protonolysis reaction MoI4(g) + HCl(g) → MoClI3(g) + HI(g) / ωB97X-D3(BJ) / length of the reacting Mo–I bond in the first reactant 2.53 Å / Mayer bond order in reactant 1 of the Mo–I bond involved in the reaction 1.28 / Mo partial charge in the first reactant (Hirshfeld scheme) 0.34 e / reacting H-Cl bond distance in reactant 2 1.28 Å / Mayer bond order of the second reactant's reacting hydrogen–chlorine bond 0.99